The complex formed by Ga at the Mg position and Ga at the Mg position in rock-salt magnesia (charge -1, spin 1/2, about C2h symmetry, nucleus: Mg with 6 O at 2.07 to 2.12 Å, 4.23 Å from the atom with the most spin, mean of 2 alike) was studied in r²SCAN on HSE06 geometries (remark: this charge is never the stable one), where its CQ(²⁵Mg) equals -2.15 MHz and its spin-up minus spin-down electron count in the atom's Voronoi cell equals 0.004 electrons.